First-principles data

The reaction CH3S* + H2 → MeSH + H* at a full inhibitor layer of methanethiol (bound by MeSH → CH3S* + ½ H2; 6.3 per nm²) on Ru (0001), bare (10 Pa gas pressure, 1.57 nm² cell) was studied in transition-state theory on optB88-vdW//r2SCAN+rVV10 (remark: r2SCAN+rVV10 missed its lab check on layers' densities and losses; the loss may only thin the layer), where its lg(r_net / s⁻¹) per site, competing pathways excluded, T = 150 °C equals -11.6, its lg(r_net / s⁻¹) per site, competing pathways excluded, T = 250 °C equals -8.0, its lg(r_net / s⁻¹) per site, competing pathways excluded, T = 350 °C equals -5.6 and its lg(r_net / s⁻¹) per site, competing pathways excluded, T = 450 °C equals -3.9.
Within transition-state theory on optB88-vdW//r2SCAN+rVV10, the reaction [C4H7O]* + Mo(CO)6 → [C4H7O]Mo(CO)5* + CO at a full inhibitor layer of butanal (bound by butanal → C4H7O* + ½ H2; 5.6 per nm²), less one molecule per cell, on clean TiN(100) surface (10 Pa gas pressure, 1.78 nm² cell) (remark: not checked against measurements; an unconfirmed saddle; with estimated vibrations) is found to have a lg(r_net / s⁻¹) per site, competing pathways excluded, T = 150 °C of -18.6, a lg(r_net / s⁻¹) per site, competing pathways excluded, T = 250 °C of -15.4 and a lg(r_net / s⁻¹) per site, competing pathways excluded, T = 350 °C of -13.2.
The reaction Hf(OiPr)4 → Hf(OiPr)3* + OiPr* (Hf(OiPr)4 = tetraisopropoxohafnium) at a full inhibitor layer of acetic acid (bound by AcOH → C2H3O2* + ½ H2; 6.7 per nm²), less one molecule per cell, on Cu (111), bare (10 Pa gas pressure, 1.48 nm² cell) was studied in transition-state theory on r2SCAN+rVV10 (remark: not checked against measurements; the inhibitors move aside, over an unknown barrier; the product can fall back, so it assumes a further step that takes 1 s; with estimated vibrations), where its lg(r_net / s⁻¹) per site, competing pathways excluded, T = 150 °C equals -14.0, its lg(r_net / s⁻¹) per site, competing pathways excluded, T = 250 °C equals -14.3 and its lg(r_net / s⁻¹) per site, competing pathways excluded, T = 350 °C equals -14.5.
Within transition-state theory on optB88-vdW//r2SCAN+rVV10, the reaction Cl* + MoO2Cl2 → MoO2Cl3* (bound by one of its O in the place of that Cl) on chlorinated monoclinic HfO2(-111), with 2.3 terminal Cl and 6.9 bridging Cl per nm² (1.31 nm² cell, gas at 10 Pa) (remark: r2SCAN+rVV10 missed its lab check on sticking probabilities; includes the strain of a crowded layer; the product can fall back, so it assumes a further step that takes 1 s) is found to have a lg(r_net / s⁻¹) per site, competing pathways excluded, T = 150 °C of -8.3, a lg(r_net / s⁻¹) per site, competing pathways excluded, T = 250 °C of -9.3, a lg(r_net / s⁻¹) per site, competing pathways excluded, T = 350 °C of -9.9 and a lg(r_net / s⁻¹) per site, competing pathways excluded, T = 450 °C of -10.4.
Within transition-state theory on r2SCAN+rVV10, the reaction Ru(tmm)(CO)3 → Ru(tmm)(CO)2* + CO* (Ru(tmm)(CO)3 = tricarbonyl(trimethylenemethane)ruthenium) at a full inhibitor layer of aniline (bound by aniline → C6H6N* + H*; 2.7 per nm²), less one molecule per cell, on clean NiSi(010) (Pnma setting, b the shortest axis) (10 Pa gas pressure, 1.13 nm² cell) (remark: not checked against measurements; from a constrained structure, not a true saddle; the product can fall back, so it assumes a further step that takes 1 s; the slab has a lower form; the top may be a constrained point on the way into the layer; with estimated vibrations) is found to have a lg(r_net / s⁻¹) per site, competing pathways excluded, T = 150 °C of -2.1 and a lg(r_net / s⁻¹) per site, competing pathways excluded, T = 250 °C of -2.1.
The reaction O-H* + MoCl5 → O-MoCl4* + HCl at a full inhibitor layer of (dimethylamino)trimethylsilane (bound by SiMe3(NMe2) + H* → SiC3H9* + C2H7N; 3.4 per nm²), less one molecule per cell, on (2×1)-reconstructed Si(100) with each dimer capped by one OH and one H (OH groups all on the same side of the row) (10 Pa gas pressure, 1.18 nm² cell) was studied in transition-state theory on optB88-vdW//r2SCAN+rVV10 (remark: not checked against measurements; an electron may have moved between the precursor and the surface; its electronic state is in doubt; with estimated vibrations), where its lg(r_net / s⁻¹) per site, competing pathways excluded, T = 250 °C equals -2.4, its lg(r_net / s⁻¹) per site, competing pathways excluded, T = 400 °C equals -2.2 and its lg(r_net / s⁻¹) per site, competing pathways excluded, T = 550 °C equals -2.0.
The reaction C6H17N2Si* → CH2* + C5H15N2Si* at a full inhibitor layer of bis(dimethylamino)dimethylsilane (bound by SiMe2(NMe2)2 → SiC6H17N2* + ½ H2; 0.7 per nm²) on Co (0001), bare (surface cell area 1.47 nm²) was studied in transition-state theory on rev-vdW-DF2//r2SCAN+rVV10 (remark: r2SCAN+rVV10 missed its lab check on layers' densities and losses; faster ways of decomposing weren't searched; the product can fall back, so it assumes a further step that takes 1 s; the products may lie far above their lowest places; with estimated vibrations), where its lg(r_net / s⁻¹) per site, competing pathways excluded, T = 150 °C equals 1.7, its lg(r_net / s⁻¹) per site, competing pathways excluded, T = 250 °C equals 1.2, its lg(r_net / s⁻¹) per site, competing pathways excluded, T = 350 °C equals 0.9 and its lg(r_net / s⁻¹) per site, competing pathways excluded, T = 450 °C equals 0.7.
Within transition-state theory on HSE06-D3(BJ)//r2SCAN+rVV10, the reaction MoCl5 → MoCl4* + Cl* at a full inhibitor layer of 3-hexyne (bound by hexyne + H* → C6H11*; 2.8 per nm²) on wurtzite CoO(0001) with 5.7 bridging OH per nm² (a model of cobalt's native oxide) (1.40 nm² cell, gas at 10 Pa) (remark: not checked against measurements; from a constrained structure, not a true saddle; its electronic state is in doubt; the adsorbed precursor is ionized, so this holds only at about one per cell; the product can fall back, so it assumes a further step that takes 1 s; with estimated vibrations) is found to have a lg(r_net / s⁻¹) per site, competing pathways excluded, T = 250 °C of -9.1, a lg(r_net / s⁻¹) per site, competing pathways excluded, T = 400 °C of -9.9 and a lg(r_net / s⁻¹) per site, competing pathways excluded, T = 550 °C of -10.5.
Within transition-state theory on optB88-vdW//r2SCAN+rVV10, the reaction O-H* + Hf(OtBu)4 → O-Hf(OtBu)3* + tBuOH (Hf(OtBu)4 = tetrakis(tert-butoxo)hafnium) on amorphous Si2N2O surface terminated with 1.7 NH2, 3.4 OH and 3.4 NH groups per nm² (10 Pa gas pressure, 1.18 nm² cell) (remark: r2SCAN+rVV10 missed its lab check on sticking probabilities; a lower, reacted state exists; crowded by its periodic images; its edge-sharing tetrahedra may be unusually reactive; one patch of a glass that a learned potential made; the slab has a lower form) is found to have a lg(r_net / s⁻¹) per site, competing pathways excluded, T = 150 °C of 4.1, a lg(r_net / s⁻¹) per site, competing pathways excluded, T = 250 °C of 4.0, a lg(r_net / s⁻¹) per site, competing pathways excluded, T = 350 °C of 3.8 and a lg(r_net / s⁻¹) per site, competing pathways excluded, T = 450 °C of 2.8.
The reaction MoO2Cl2 → MoO2Cl* + Cl* at a full inhibitor layer of butanethiol (bound by BuSH → C4H9S* + H*; 3.6 per nm²), less one molecule per cell, on bare Si-Co-Si-terminated CoSi2(111) surface (10 Pa gas pressure, 1.10 nm² cell) was studied in transition-state theory on optB88-vdW//r2SCAN+rVV10 (remark: not checked against measurements; the product can fall back, so it assumes a further step that takes 1 s; with estimated vibrations), where its lg(r_net / s⁻¹) per site, competing pathways excluded, T = 250 °C equals -2.5, its lg(r_net / s⁻¹) per site, competing pathways excluded, T = 400 °C equals -2.1 and its lg(r_net / s⁻¹) per site, competing pathways excluded, T = 550 °C equals -4.0.
Within transition-state theory on optB88-vdW//r2SCAN+rVV10, the reaction Hf(NMe2)4 → C8H23HfN4* + H* (by C-H scission, on the surface's metal atoms; Hf(NMe2)4 = tetrakis(dimethylamido)hafnium) at a full inhibitor layer of ethanol (bound by EtOH → C2H5O* + ½ H2; 7.8 per nm²), less one molecule per cell, on distorted cubic TaN(100), bare (10 Pa gas pressure, 1.54 nm² cell) (remark: not checked against measurements; a product has no bond to the surface, and might desorb; assumes that the H is carried off; its electronic state is in doubt; the ideal slab's distortion is peculiar to this cell; with estimated vibrations) is found to have a lg(r_net / s⁻¹) per site, competing pathways excluded, T = 150 °C of -26.8, a lg(r_net / s⁻¹) per site, competing pathways excluded, T = 250 °C of -23.3 and a lg(r_net / s⁻¹) per site, competing pathways excluded, T = 350 °C of -21.0.
Within transition-state theory on HSE06-D3(BJ)//r2SCAN+rVV10, the reaction Ru(tmm)(CO)3 → Ru(tmm)(CO)2* + CO (Ru(tmm)(CO)3 = tricarbonyl(trimethylenemethane)ruthenium) at a full inhibitor layer of pinacolborane (bound by HBpin + H* → BC6H12O2* + H2; 1.7 per nm²), less one molecule per cell, on amorphous Si3N4 with 4.3 NH2 and 4.3 NH per nm² (1.16 nm² cell, gas at 10 Pa) (remark: not checked against measurements; an unconfirmed saddle; its edge-sharing tetrahedra may be unusually reactive; one patch of a glass that a learned potential made; the slab has a lower form; with estimated vibrations) is found to have a lg(r_net / s⁻¹) per site, competing pathways excluded, T = 150 °C of -11.6, a lg(r_net / s⁻¹) per site, competing pathways excluded, T = 250 °C of -9.4 and a lg(r_net / s⁻¹) per site, competing pathways excluded, T = 350 °C of -7.8.